NaCl-type uranium antimonide, (001) slab, t<sub>film</sub> = 15.2 Å / GGA-PBEsol (remark: doubtful) / E<sub>surf</sub> 0.84 J/m2
AgZn2Ga (space group R3m), In substituting for Zn (site 1 of 2), 12.5% In / HISS / average DOS within approximately ±0.4 eV of the Fermi level 0.263 states/eV per atom
YScGa<sub>2</sub>O<sub>6</sub> (space group P-3) / r²SCAN / formation energy per atom -3.02 eV/atom
Zr2Ni2GeSb (space group Fdd2) / GGA-PBEsol / average DOS within approximately ±0.4 eV of the Fermi level 0.402 states/eV per atom
Sc3NiGa2Al3 (space group P31m), Hg substituting for Ga, 1 in 6 / BLYP / average DOS within approximately ±0.4 eV of the Fermi level 0.361 states/eV per atom
Sr<sub>2</sub>RhZn (space group R3m), (11-20) slab, t<sub>film</sub> = 4.3 Å / HSE12s (remark: doubtful) / average DOS within approximately ±0.2 eV of the Fermi level 0.651 states/eV per atom
LuBiO<sub>4</sub> (space group P2/c), (001) slab, t<sub>film</sub> = 5.4 Å / GGA-PBEsol / ⟨d<sub>NN</sub>⟩ 2.045 Å / slab thickness between the outermost nuclei 4.717 Å / minimum atomic pair distance r<sub>min</sub> 2.007 Å
Eu<sub>2</sub>PI (space group R-3m), (11-20) slab, t<sub>film</sub> = 6.4 Å / r²SCAN / E<sub>surf</sub> 0.79 J/m2
CuAl11 (space group C2/m), (100) surface, 21.7 Å film / AM05 / vacuum work function 3.83 eV
RhCoPt2 (space group R-3m) / HSE / calculated electronic band gap 0.00 eV
In<sub>5</sub>Ge, film with its surfaces parallel to the (010) planes, ca. 8 Å thick, outermost indium exchanged for gallium / LDA / vacuum work function 4.39 eV
Pt2NiAl3 (space group R3m), neutral Al interstitial, 24-atom cell, from the pure elements / GGA-PBEsol (remark: doubtful: a reported test of magnetic order or of stability may not show what is said of it) / defect formation enthalpy ΔH<sub>f</sub> -2.68 eV
HfZrCTe (space group P-3m1), (11-20) surface, 7.0 Å film / rev-vdW-DF2 (remark: doubtful: it includes the strain energy of another functional's geometry) / E<sub>surf</sub> 1.84 J/m2
4Hb-tantalum disulfide (space group P6<sub>3</sub>/mmc), Ca at the Ta position (Ca<sub>Ta</sub>) (site 1 of 2), on 1 of 12 sublattice sites / MACE-MPA-0 (machine-learned potential) (remark: doubtful: it includes the strain energy of another functional's geometry) / energy of substitution 0.49 eV
Ga<sub>5</sub>AlP<sub>5</sub>As (space group P1), neutral P vacancy defect (v<sub>P</sub>) (site 5 of 5), supercell of 24 atoms / r²SCAN / mean outward relaxation of the nearest neighbours around the defect -0.099 Å / maximum change in position of a host atom 0.295 Å
ordered CdSe<sub>0.75</sub>Te<sub>0.25</sub> (space group Pc), Sb at the Se position (Sb<sub>Se</sub>) (site 1 of 3), on 1 of 12 sublattice sites / r²SCAN (remark: doubtful) / total spin magnetic moment of the cell 0.167 μ_B / maximum site-projected spin moment 0.042 μ_B
FeCo2Pt5Ni2 (space group P4/mmm) / EAM (force field) / bulk elastic modulus 222 GPa
CaZn<sub>2</sub>AlSi, film with its surfaces parallel to the (100) planes, approximately 12 Å in thickness, {100}-oriented in the parent tetragonal frame, lithium in place of the outermost calcium / HSEsol+SOC / vacuum work function 4.39 eV
Ir5Rh4 (space group Immm), (001) surface, 5.7 Å film / HISS / vacuum work function 5.41 eV
Ni<sub>2</sub>Cu<sub>4</sub>Al (space group R3m), (11-20) slab, t<sub>film</sub> = 6.4 Å / GGA-PBEsol / E<sub>surf</sub> 1.88 J/m2
Sr4Mg5La (space group P4/mmm) / PET-OMat-S (machine-learned potential) / second-order elastic constant C<sub>44</sub> 20.27 GPa / Poisson's ratio (Hill) 0.233 / speed of sound (longitudinal, polycrystalline) 3.677 km s⁻¹ / transverse sound velocity v<sub>t</sub> of the polycrystalline aggregate 2.170 km s⁻¹ / Debye temperature Θ<sub>D</sub> from the average sound velocity 218.2 K
body-centered cubic vanadium / r2SCAN-L / average DOS within approximately ±0.4 eV of the Fermi level 1.705 states/eV per atom
Ag<sub>2</sub>HgSiSe<sub>4</sub> (space group I-42m), (100) slab, t<sub>film</sub> = 5.8 Å / HSE / E<sub>surf</sub> 0.34 J/m2
ordered Hf<sub>0.5</sub>Zr<sub>0.5</sub>SnS<sub>4</sub> (space group I-4m2), (100) slab, t<sub>film</sub> = 4.2 Å / LDA / calculated lowest direct bandgap 1.375 eV